Simulation summary

Q: What does DFT (PBEsol) give for a sheet of Sb2AsS2?
A: The electron affinity is 3.58 eV.

Task: estimate the DFT-LDA result for Cd3HgZn6S10 (space group Pm).
Answer: hole mass (harmonic mean over directions) 0.420 m_e

Q: What does optB88-vdW give for titanium at the zirconium position (Ti_Zr) (3-fold site) in Zr3AlC2 MAX phase (space group #194) (1 in 24) (remark: doubtful: it includes the strain energy of another functional's geometry)?
A: The substitution energy is 0.16 eV.

Task: estimate the r2SCAN+SOC result for niobium at the titanium position (Nb_Ti) in trigonal Ti2W (space group #164) (1 in 36).
Answer: density of states within about 0.4 eV of the Fermi level 1.300 states/eV per atom

Q: What does r2SCAN meta-GGA give for a hexagonal IrNi5(10-10) slab (space group #189) (15.0 Å film) (remark: doubtful: it includes the strain energy of another functional's geometry)?
A: The surface energy is 2.28 J/m2.

Q: What does DFT (PBEsol) give for rhombohedral YPt2Pd3 (space group #166)?
A: The formation energy is -0.59 eV/atom.

Task: estimate the PET-OMat-S (machine-learned potential) result for Zr3InB (space group Pm-3m).
Answer: bulk modulus 111 GPa

Q: What does r2SCAN meta-GGA give for an orthorhombic TaMn2B4(010) slab (space group #71) (4.7 Å film)?
A: The density of states within about 0.2 eV of the Fermi level is 0.390 states/eV per atom, the spin polarisation near the Fermi level is -21.62 % and the largest spin moment on one atom is 3.033 μB.

Q: What does BEEF-vdW give for a tetragonal La2O(110) slab (space group #123) (7.7 Å film)?
A: The work function is 2.74 eV.

Task: estimate the r2SCAN-L result for hexagonal Ba5Cd6 (space group #187).
Answer: density of states within about 0.4 eV of the Fermi level 0.919 states/eV per atom

Q: What does rMS-RPBEl give for neutral carbon in an interstitial position (C_i) in cubic Li3BaNb4O12 (space group #204) (40-atom cell)?
A: The density of states within about 0.4 eV of the Fermi level is 0.122 states/eV per atom.

Task: estimate the r2SCANh result for monoclinic V4O9Br (space group #8) (middle pair).
Answer: calculated widest gap near the Fermi level 1.049 eV, calculated gap between filled and empty levels 0.487 eV, net spin moment of the cell 2 μB and largest spin moment on one atom 0.761 μB

Q: What does HSE06 hybrid DFT give for a monoclinic La2MnNiO6(010) slab (space group #14) (8.1 Å film)?
A: The electron affinity is 4.16 eV.

Q: What does WC give for iron at the chromium position (Fe_Cr) (site 2 of 4) in trigonal Ta3Cr8Ga (space group #156) (1 in 24)?
A: The density of states within about 0.4 eV of the Fermi level is 0.837 states/eV per atom.

Task: estimate the r2SCAN meta-GGA result for a neutral Ba vacancy in BaSr2Ca4 (space group P3m1) (28-atom cell).
Answer: density of states within about 0.4 eV of the Fermi level 1.286 states/eV per atom

Task: estimate the r2SCAN+D3(BJ) result for a neutral mercury vacancy (V_Hg) in tetragonal CdHg2S3 (space group #119) (30-atom cell) (remark: doubtful: the moment doesn't fit the electron count, so bands are partly filled on this k-mesh).
Answer: calculated widest gap near the Fermi level 0.636 eV and calculated gap between filled and empty levels 0.000 eV

Q: What does MACE-MPA-0+D3(BJ) (machine-learned potential) give for a free-standing 2D crystal of trigonal Li2H6PtO6 (space group #147) (2 layers)?
A: The cleavage energy is 0.86 J/m2.

Q: What does r2SCAN meta-GGA give for orthorhombic CdHg2Te3 (space group #36)?
A: The mean distance from Hg to its 4 nearest neighbours is 2.848 Å.

Q: What does r2SCANh give for orthorhombic Li3BrI2 (space group #44)?
A: The calculated widest gap near the Fermi level is 5.465 eV and the calculated gap between filled and empty levels is 5.465 eV.

Task: estimate the HSE06 hybrid DFT result for a tetragonal LaTaO4(101) slab (space group #88) (9.7 Å film).
Answer: calculated band gap 5.34 eV

Q: What does BEEF-vdW give for trigonal PdNi2Ag3In9 (space group #156)?
A: The density of states within about 0.4 eV of the Fermi level is 0.367 states/eV per atom.

Task: estimate the r2SCAN+D3(BJ) result for an orthorhombic Sn3Si6C(010) slab (space group #44) (5.9 Å film) (remark: doubtful).
Answer: work function 4.68 eV

Task: estimate the PET-OMat-S (machine-learned potential) result for Cs4RbCuSb2 (space group R-3m).
Answer: elastic constant C44 1.48 GPa, Poisson's ratio (Hill average) 0.376, longitudinal speed of sound in a polycrystal 1.978 km/s, transverse speed of sound in a polycrystal 0.881 km/s and elastic Debye temperature 82.86 K

Task: estimate the DFT (PBEsol) result for orthorhombic Y2Al (space group #62).
Answer: volume 25.6 Å³/atom